First-principles data

Crystal & System & Method & Remark & Principal ³¹P hyperfine value (smallest in size) [MHz] & Principal ³¹P hyperfine value (middle in size) [MHz] & Principal ³¹P hyperfine value (largest in size) [MHz] \\
\hline
gallium phosphide (GaP) & P vacancy, charge 0, spin 1/2, about Cs symmetry, nucleus: P with 4 Ga at 2.35 to 2.37 Å, 2.36 Å from the atom with the most spin, mean of 2 alike & HSE & this charge is never the stable one; the isotropic part lacks core polarization & 47.3 & 48.9 & 83.5 \\
indium phosphide (InP) & P vacancy, charge +2, spin 1/2, about C3v symmetry, nucleus: P with 4 In at 2.51 to 2.59 Å, 5.05 Å from the atom with the most spin, mean of 3 alike & HSE & this charge is never the stable one; the isotropic part lacks core polarization & -1.17 & -2.08 & 14.2 \\